{"formula": "clean Al(111)", "case": "surface Al atom (bonded to 9 Al, and to F of the adsorbate; 0.2 Å above the adsorbate-free surface's top heavy atom; one of 2 alike) beside the adsorbed product of the step WF5* → WF4* + F* (earlier: WF6 dissociates at its bond to F), surface coverage 0.91 nm⁻²", "xc": "RPBE ΔSCF on r²SCAN+rVV10 geometries", "remark": "its lab check passed, but had no case like this; not fully relaxed in its magnetic state; may be in another magnetic state; the product may have lower forms", "core-level Al 2p3/2 binding energy (from the Fermi level, calibrated to one measured line) [eV]": 73.28, "core-level Al 2p3/2 binding-energy shift (relative to the substrate's own line) [eV]": 0.64}
{"formula": "pristine NiAl (110) facet", "case": "surface Al atom (bonded to 6 Ni and 3 Al, and to Cl of the adsorbate; 0.1 Å above the adsorbate-free surface's top heavy atom) beside intact adsorbed WOCl4, surface coverage 1.08 nm⁻²", "xc": "r²SCAN ΔSCF on r²SCAN+rVV10 geometries", "remark": "its lab check passed, but had no case like this; partly dissociated, with a bond stretched by over 18%; its calibration, in a metal, may not carry over", "core-level Al 2p3/2 binding energy (from the Fermi level, calibrated to one measured line) [eV]": 72.89}
{"formula": "TiN(111), with a full layer of NH in the places of the next N", "case": "Al atom (bonded to 3 C, and to N of the surface) of intact adsorbed AlMe3, coverage 1.08 per nm²", "xc": "PBEsol ΔSCF on r²SCAN+rVV10 geometries", "remark": "its lab check passed, but had no case like this; an idealized termination; its calibration, in a metal, may not carry over; the hole is probably overscreened in this small cell", "core-level Al 2p3/2 binding energy (from the Fermi level, calibrated to one measured line) [eV]": 72.54}
{"formula": "pristine AlN (10-10) facet", "case": "surface Al atom (bonded to 3 N, and to C of the adsorbate; 0.2 Å above the adsorbate-free surface's top heavy atom) beside reacted GaEt3 (split into C4H10Ga (on Al and N) and C2H5 (on Al)), surface coverage 1.08 nm⁻²", "xc": "PBEsol ΔSCF on r²SCAN+rVV10 geometries", "remark": "its lab check passed, but had no case like this; its calibration, in a metal, may not carry over; other products may be lower", "core-level Al 2p3/2 binding energy (from the vacuum level of the adsorbate-free surface, calibrated to one measured line) [eV]": 76.89}
{"formula": "a-Al₂O₃ with F coverage of 7.2 nm⁻²", "case": "surface Al atom (bonded to F and 4 O, and to Cl of the adsorbate; 1.9 Å below the adsorbate-free surface's top heavy atom) beside intact adsorbed SiHCl3, surface coverage 0.90 nm⁻²", "xc": "HSE06 ΔSCF on r²SCAN+rVV10 geometries", "remark": "its lab check passed, but had no case like this; one small patch, and a learned potential made the glass; the surface is metastable, as it has a lower form; its calibration, in a metal, may not carry over; at best metastable, as a reacted form is lower", "core-level Al 2p3/2 binding energy (from the vacuum level of the adsorbate-free surface, calibrated to one measured line) [eV]": 81.93}
{"formula": "pristine Cu₂O (111) facet", "case": "Al atom (in CH3Al; bonded to C, and to 3 O of the surface) of reacted AlMe3 (split into CH3Al (on O), CH3 (on O) and CH3CuO (with CuO from the slab, with no bond to the surface)), surface coverage 0.81 nm⁻²", "xc": "HSE06 ΔSCF on r²SCAN+rVV10 geometries", "remark": "its lab check passed, but had no case like this; another termination may be more stable; the surface is metastable, as it has a lower form; includes a rearrangement of the slab; its calibration, in a metal, may not carry over; other products may be lower", "core-level Al 2p3/2 binding energy (from the vacuum level of the adsorbate-free surface, calibrated to one measured line) [eV]": 78.44}
{"formula": "hydroxylated anatase TiO₂(001) at a terminal OH coverage of 4.7 nm⁻²", "case": "Al atom (bonded to 3 Cl, and to O of the surface) of intact adsorbed AlCl3, surface coverage 0.78 nm⁻²", "xc": "PBEsol ΔSCF on r²SCAN+rVV10 geometries", "remark": "its lab check passed, but had no case like this; the real surface's full reconstruction is left out; its calibration, in a metal, may not carry over", "core-level Al 2p3/2 binding energy (from the vacuum level of the adsorbate-free surface, calibrated to one measured line) [eV]": 79.98}
{"formula": "amorphous Si₂N₂O terminated with 1.7 NH₂, 3.4 OH and 3.4 NH per nm²", "case": "Al atom (bonded to 3 C, and to O of the surface) of intact adsorbed AlMe3, surface coverage 0.85 nm⁻²", "xc": "PBEsol ΔSCF on r²SCAN+rVV10 geometries", "remark": "its lab check passed, but had no case like this; one small patch, and a learned potential made the glass; the surface is metastable, as it has a lower form; its calibration, in a metal, may not carry over", "core-level Al 2p3/2 binding energy (from the vacuum level of the adsorbate-free surface, calibrated to one measured line) [eV]": 77.09}